First-principles data

r2SCAN gives orthorhombic MgInBr3(001) surface (Pnma, no. 62) (film 22.7 angstroms in thickness) an average distance from each atom to its closest neighbor of 2.739 Å, a slab thickness between the outermost nuclei of 21.99 Å and a shortest interatomic distance of 2.605 Å.
SOGGA predicts that the (010) surface of TaW3 (Immm) (9.0 Å film) has a DOS near EF (about ±0.2 eV) of 0.692 states/eV per atom.
PBEsol predicts that the (110) surface of Ta2WMn (P4/mmm) (4.4 Å film) has a net magnetic moment μ of 0.34 μ_B/atom.
r2SCAN predicts that BaMgAuZn (R3m) has a DOS near EF (about ±0.2 eV) of 0.499 states/eV per atom and a mean Fermi velocity ⟨vF⟩ of 6.171 10⁵ m/s.
HSE06 predicts that rhombohedral Sc3InS6 (R3, no. 146) has a lattice constant a of 6.492 Å and a unit-cell edge length c of 17.56 Å.
HISS gives hexagonal Y3Rh2NiIn3(10-10) surface (P-62m, no. 189) (film 6.4 angstroms in thickness) a computed band gap Eg of 0.00 eV.
r2SCAN predicts that ZrTi5C6 (C2/m) has a shortest interatomic distance of 2.140 Å.
HISS gives Sr2LaAg6 (P6/mmm) a DOS near EF (about ±0.2 eV) of 0.428 states/eV per atom.
r2SCAN gives the neutral Va_Co defect in orthorhombic MgCoCuO4 (Imma, no. 74) (simulation box of 28 atoms) an average nearest-neighbor outward relaxation at the defect site of 0.226 Å and a maximum host-atom displacement of 0.344 Å.
HSE06+D3(BJ) predicts that a two-dimensional crystal of orthorhombic cuprous telluride (Cmcm, no. 63) (number of layers: 1) (remark: doubtful: it includes the strain energy of another functional's geometry) has a formation energy of 0.18 eV/atom.
optB88-vdW gives tetragonal MgZrAg(101) surface (P4/nmm, no. 129) (film 12.6 angstroms in thickness) a work function of 3.06 eV.
HSE06 predicts that the Ca_La defect (18-fold site) in tetragonal La2CoPd3Ge4 (P4mm, no. 99) (substitution level 1/8) has a substitution energy of 1.18 eV.
PBEsol predicts that hexagonal Sc3Sn5 (P-62m, no. 189) has a DOS near EF (about ±0.4 eV) of 0.772 states/eV per atom.
r2SCAN gives Cr2AlC MAX phase (P63/mmc) a DOS near EF (about ±0.4 eV) of 0.778 states/eV per atom.
PBEsol predicts that monoclinic Cd3Ga2GeO8 (Cm, no. 8) has a computed largest spacing between adjacent energy levels near the Fermi level of 0.471 eV and a computed HOMO-LUMO gap of 0.471 eV.
r2SCAN predicts that the neutral Va_Ti defect (site 1 of 2) in monoclinic HfZrTiN3 (P2/m, no. 10) (simulation box of 24 atoms) has a DOS near EF (about ±0.4 eV) of 0.301 states/eV per atom.
HSEsol gives trigonal KLi2LuSb2(11-20) surface (P-3m1, no. 164) (film 9.2 angstroms in thickness) an ionisation energy of 3.75 eV.
HSE06 gives the (100) surface of Sc2CoAl4Ge2 (I4/mmm) (4.0 Å film) a DOS near EF (about ±0.2 eV) of 0.511 states/eV per atom.
PBEsol predicts that tetragonal LaRhAsF (P4/nmm, no. 129) has a volume of 17.3 Å³/atom.
r2SCAN predicts that monoclinic Sc5SbSe5 (C2/m, no. 12) has a formation energy of -1.78 eV/atom.
PBEsol gives Bi substituting for Ca (site 3 of 3) in CaGeO3 wollastonite (P-1) (1 in 6) a substitution energy of 6.21 eV.
BLYP gives cubic titanium(III) fluoride a DOS near EF (about ±0.4 eV) of 0.559 states/eV per atom, a spin polarization around the Fermi energy of 92.58 % and a largest local magnetic moment (spin contribution) of 0.900 Bohr magnetons.
r2SCAN predicts that cubic ZrTaCo4 (F-43m, no. 216) has a DOS near EF (about ±0.4 eV) of 1.047 states/eV per atom, a spin polarization around the Fermi energy of 4.69 % and a largest local magnetic moment (spin contribution) of 1.433 Bohr magnetons.
r2SCAN gives Pt substituting for Fe (next to 4 Fe and 4 Ga) in D03 Fe3Ga (Fm-3m) (1 in 24) a lattice constant a of 5.816 Å, a doped-site bond distance d_avg, averaged over the 8 nearest neighbours of 2.574 Å and a ΔV/V (per-atom volumes) of 1.119 %.
HSE06 predicts that rhombohedral NaRuF6 (R-3, no. 148) has a computed largest spacing between adjacent energy levels near the Fermi level of 3.740 eV, a computed HOMO-LUMO gap of 3.740 eV and a largest local magnetic moment (spin contribution) of 2.284 Bohr magnetons.
r2SCAN predicts that Y4AgZn (P4/mmm) has a formation energy of -0.22 eV/atom.
rVV10+SOC predicts that trigonal Pt2Au(0001) surface (P-3m1, no. 164) (film 20.9 angstroms in thickness) has a surface energy σ of 1.67 J/m2.
PBEsol gives monoclinic ordered InTe0.25S0.75 (Pm, no. 6) (remark: doubtful: the cell and its end members may not have kept one structure) a mixing energy relative to InS and InTe in the Pnnm structure of 32.33 meV/atom.
HSE06 predicts that rhombohedral Ti2RhC(11-20) surface (R-3m, no. 166) (film 7.4 angstroms in thickness) has a work function of 3.32 eV.
r2SCAN predicts that the Mo_Nb defect in monoclinic bismuth niobate (C2/c, no. 15) (substitution level 1/4) has a total magnetization of the cell of 1 Bohr magnetons.
LDA gives the neutral Va_N defect in rhombohedral Ga2Al2NP3 (R3m, no. 160) (32-atom host supercell, chemical potentials taken from the elemental phases) (remark: doubtful: it includes the strain energy of another functional's geometry) a formation energy of 2.69 eV.
r2SCAN gives the Cl_Si defect in cubic SiN2 (Pa-3, no. 205) (substitution level 1/16) a total magnetization of the cell of 1 Bohr magnetons and a largest local magnetic moment (spin contribution) of 0.268 Bohr magnetons.